We ran DFT (r2SCAN) on Sb substituting for Ta in amorphous Ta₅₀Si₂₀N₃₀ (unweighted average over sites) (remark: not checked against measurements; a learned potential made the glass; some hops differ from the host atom's; sites were chosen for an easy hop of the host's atom) and found that its defect-pair binding energy with a neighbouring V_Ta (positive: attractive, negative: repulsive) is 0.88 eV and its relative activation energy for vacancy hopping vs Ta (barrier difference less binding) is -2.31 eV.

When Be on Ta's site in amorphous Ta50C25N25 (mean over sites) is calculated with PBEsol on r2SCAN geometries (remark: not checked against measurements; a learned potential made the glass; only 1 site gave a value; sites were chosen for an easy hop of the host's atom), the defect-pair binding energy with a neighbouring V_Ta (positive: attractive, negative: repulsive) is 0.08 eV and the relative activation energy for vacancy hopping vs Ta (barrier difference less binding) is -1.43 eV.

We ran PBEsol on r2SCAN geometries on Sb substituting for Ta in amorphous Ta₃₉Al₁₄N₄₇ (unweighted average over sites) (remark: not checked against measurements; a learned potential made the glass; some hops don't start from their lowest state; some hops differ from the host atom's; sites were chosen for an easy hop of the host's atom) and found that its defect-pair binding energy with a neighbouring V_Ta (positive: attractive, negative: repulsive) is -0.21 eV and its relative activation energy for vacancy hopping vs Ta (barrier difference less binding) is -0.49 eV.

We ran DFT (r2SCAN) on Zn substituting for Ta in amorphous TaB₂ (unweighted average over sites) (remark: not checked against measurements; a learned potential made the glass; only 2 sites gave a value; sites were chosen for an easy hop of the host's atom) and found that its defect-pair binding energy with a neighbouring V_Ta (positive: attractive, negative: repulsive) is 0.16 eV.